At the r²SCAN level, Sr₂TeF₂ [I4/mmm] shows a formation energy of -3.35 eV/atom.

At the the RPA on formation and cohesion (on r2SCAN's orbitals) level, beta-platinum dioxide [Pnnm] shows a formation energy by the RPA of -0.52 eV per atom and a cohesive energy by the RPA of 4.02 eV per atom. As measured, PtO2 (phase not stated) has a formation enthalpy of -133.98 kJ/mol (298 K).

At the r²SCAN level, NiRh3Zn4 [P4/mmm] shows a shear modulus of 80 GPa and a Young's modulus of 211 GPa.

At the r²SCAN level, the barium zinc fluoride BaZn₂F₆ [P-31m] shows a volume of 15.4 Å³/atom.